Calculations on interstitial N at the (112)[1-10] symmetric tilt grain boundary in C11b WSi2 (one solute atom per 0.82 nm²) with RPBE (remark: not checked against measurements) yield an E_seg at the most stable site, relative to a bulk WSi2 interstitial site (negative = bound) of -1.34 eV.

Calculations on the interfacial H interstitial in the coincidence cell of tetragonal WSi2(110) on Ta-terminated WC-type TaN(0001) (area per solute 0.71 nm², supercell with 4:9 surface cells, rotation angle 0.2°, in-plane strains in TaN of 3.1% and 2.3%) with RPBE (remark: not checked against measurements; an idealized interface, with no sites tried inside the TaN) yield an E_seg at the most stable site, relative to a bulk WSi2 interstitial site (negative = bound) of -1.38 eV.

With r2SCAN meta-GGA, we obtain for interstitial O at the coincidence interface of tetragonal WSi2(110) with Ti-terminated TiN(111) (one solute atom per 0.71 nm², matched at 4:9 surface cells, rotated by 0.2°, TiN strained by 1.2% and 0.4%) (remark: not checked against measurements; an idealized interface, with no sites tried inside the TiN) an E_seg at the most stable site, relative to a bulk WSi2 interstitial site (negative = bound) of -4.12 eV.

With r2SCAN meta-GGA, we obtain for the C interstitial at the coincidence-lattice interface between tetragonal WSi2(110) and Si-terminated 3C-SiC(111) (area per solute 0.71 nm², supercell with 4:9 surface cells, rotation angle 0.2°, in-plane strains in SiC of -1.7% and -2.5%) (remark: not checked against measurements; an idealized interface, with no sites tried inside the SiC) an E_seg at the most stable site, relative to a bulk WSi2 interstitial site (negative = bound) of -4.72 eV.